Computed values

Calculations on CsO6ScSe2 (space group #62) with DFT-r2SCAN yield a mean Cs on-site force constant of 31 N/m, a mean Sc on-site force constant of 233 N/m, a mean Se on-site force constant of 568 N/m and a mean O on-site force constant of 224 N/m.
With DFT-r2SCAN, we obtain for HHfN (space group #216) a mean Hf on-site force constant of 270 N/m, a mean N on-site force constant of 242 N/m and a mean H on-site force constant of 85 N/m.
With r²SCAN+U, we obtain for CaO4V2 (space group #70) a mean Ca on-site force constant of 179 N/m, a mean V on-site force constant of 288 N/m and a mean O on-site force constant of 197 N/m.
With r²SCAN+U, we obtain for ErCrO4 (space group I4122) a mean Er on-site force constant of 207 N/m, a mean Cr on-site force constant of 735 N/m and a mean O on-site force constant of 236 N/m.